Simulation summary

HSE06 run on triclinic CsYFe₂Cl₈ (P1̄, #2) finished: computed least direct gap = 3.72 eV
HSE06 run on Li2Cr2(HPO4)3(PO4) (P1) finished: computed least direct gap = 0.25 eV
HSE06 run on orthorhombic YAgO₂ (Pnma, #62) finished: computed least direct gap = 2.94 eV, computed band gap with spin-orbit coupling = 2.94 eV
HSE06 run on triclinic C₁₅H₉BrN₂O (P1̄, #2) finished: computed least direct gap = 2.98 eV, computed band gap with spin-orbit coupling = 2.94 eV
HSE06 run on Cs4RbKBi2 (P-6m2) finished: computed least direct gap = 0.60 eV, computed band gap with spin-orbit coupling = 0.11 eV, computed least direct gap with spin-orbit coupling = 0.11 eV
r2SCAN+rVV10 run on monoclinic KFePuS₃ (P2₁/m, #11) finished: computed least direct gap = 0.33 eV, computed band gap with spin-orbit coupling = 0.00 eV
HSE06 run on tetragonal silver tetrathiotungstate (Ag₂WS₄) (I4̄2m, #121) finished: computed least direct gap = 2.49 eV, computed band gap with spin-orbit coupling = 2.07 eV, computed least direct gap with spin-orbit coupling = 2.42 eV
HSE06 run on Li2Ac3OsO9 (P-3m1) finished: computed least direct gap = 0.40 eV
HSE06 run on monoclinic CaMnGe₂O₆ (C2/c, #15) finished: computed least direct gap = 3.18 eV
HSE06 run on rhombohedral K₃Na₃PbCl₈ (R3̄m, #166) finished: computed least direct gap = 5.27 eV, computed band gap with spin-orbit coupling = 4.43 eV, computed least direct gap with spin-orbit coupling = 4.65 eV
HSE06 run on rhombohedral KCd₄SbP₂ (R3̄m, #166) finished: computed least direct gap = 0.40 eV, computed band gap with spin-orbit coupling = 0.18 eV, computed least direct gap with spin-orbit coupling = 0.18 eV
HSE06 run on orthorhombic CoIn₂TeO₈ (Cmmm, #65) finished: computed least direct gap = 0.52 eV